- KCaP (P-62m): r²SCAN calculated energy band gap 0.9 eV
- rhombohedral cadmium metastannate, +0.75% uniaxial deformation along [11-20]: HSE calculated energy band gap 2.8 eV [experiment: unstrained CdSnO3 (ilmenite, R-3): band gap 3.07 eV]
- MoAu5 (Cmmm): r2SCAN+rVV10 (remark: not the ground state) calculated energy band gap 0.0 eV
- SrZnP (C2/m): r2SCAN0 calculated energy band gap 1.7 eV
- BaSr2HfSn2O9 (P3m1): DD-RSH-CAM calculated energy band gap 6.1 eV
- InGaAlP3 (Cc): vdW-DF-cx calculated energy band gap 1.6 eV
- Pd5Au2Cu (I4/mmm): BEEF-vdW calculated energy band gap 0.0 eV
- In2PAs (P3m1), ε_biax = +2.4% in the (0001) plane, all other strains zero: HSEsol calculated energy band gap 0.5 eV